Computed values

DFT-PBEsol predicts that ordered W₀.₈Mo₀.₂ in C2/m (biaxially strained by +0.8% in the (100) plane) has a first-shell Mo bond distance (max.) of 2.758 Å and a perpendicular strain ε⊥ along the (100) normal of -0.658 %.